First-principles data

hexagonal SrAlGe (P-6m2), (11-20) slab, 8.6 Å thick film by DFT (PBEsol) → work function 3.83 eV
tetragonal TiWAgCu2 (I4mm), (1 1 0) slab, 3.8 Å thick film by DFT (PBEsol) → work function 4.24 eV
beta-Co, (1 1 1) slab, 12.0 Å thick film by PW91 → work function 5.11 eV; vs measured: Co (fcc, Fm-3m): work function 5 eV
tetragonal Cu2STe (P4mm), 2D slab, number of layers: 3 by PBE+D3(BJ) (remark: doubtful) → work function 4.82 eV
Bi, (11-20) film, about 14 Å thick by HSEsol (remark: doubtful: this k-mesh is coarse for a metal) → work function 4.26 eV
Cu3Al2 (C2/m), (001) surface, 12.9 Å film by DFT (PBEsol) → work function 4.03 eV
ZrRu2 (P63/mmc), (10-10) surface, 8.9 Å film by DFT (PBE) → work function 3.38 eV
trigonal HfTi2N3 (P-3m1), (10-10) slab, 5.4 Å thick film by DFT (PBE) → work function 4.11 eV